First-principles data

Compound & System & Method & Remark & Isotropic hyperfine constant a$_{iso}$ of ¹³⁹La [MHz] & ¹³⁹La dipolar hyperfine term A$_{dip}$ (A∥ = A$_{iso}$ + 2A_dip) [MHz] \\
\hline
hexagonal lanthanum oxide & nitrogen–germanium defect pair (N$_{O}$–Ge$_{La}$), charge +1, spin 1/2, on the O site with 4 La at a mean 2.39 Å, about C1 symmetry, nucleus: La with 7 O at 2.40 to 2.75 Å, 4.98 Å from the atom with the most spin & DD-PBE0 on HSE06 geometries & this charge is never the stable one; the isotropic part lacks core polarization & 23.8 & 6.18 \\